Calculated properties

According to r2SCAN + a Boltzmann size-effect model, cuprostibite (dicopper antimonide) ((100) single crystal, transport along [010], fully diffuse surface scattering (p = 0)) (remark: not checked against measurements; its bulk resistivity comes from a calculation that missed its lab check) has a square-wire resistivity at 295 K (5 nm wide) of 29.2 μΩ cm, a square-wire resistivity at 295 K (10 nm wide) of 18.8 μΩ cm and a square-wire resistivity at 295 K (20 nm wide) of 13.5 μΩ cm.